Computed values

tetragonal TiSnO₄ (titanium tin oxide) in P4̄2₁m, put: acceptor, on: cation, density: saturated, kelvin: 300, level: hse06-edges / py-sc-fermi, on r2SCAN's energies with HSE06's band edges (remark: or more) / base-10 logarithm of the number of acceptor atoms in solid solution per cubic centimeter: 20.9